In3GaAl4P8 [P3m1], Ge substituting for Al (site 2 of 4), 1 in 12 by HSE06 → theoretical energy separation between the highest filled and lowest empty states 0.000 eV, largest local spin magnetic moment μ_spin 0.125 μ_B
MgIn2GeN4 [#121], antimony dopant on a magnesium site, sublattice concentration 1/4 by PBEsol+D3(BJ) (remark: doubtful: it includes the strain energy of another functional's geometry) → substitutional energy 4.8 eV
In2PSb [Pm], Pb substituting for In (site 4 of 6), 1 in 12 by r2SCAN → a-axis length 6.249 Å, lattice parameter b 4.408 Å, c-axis lattice parameter 13.38 Å, average distance from the dopant site to its 4 nearest neighbors 2.857 Å, volumetric strain based on volume per atom 1.849 %
Mg2PtAg3O6, (010) surface slab, ~14 Å slab cut parallel to the {11-20} planes of the hexagonal parent structure by r2SCAN → E_vac − EF 5.0 eV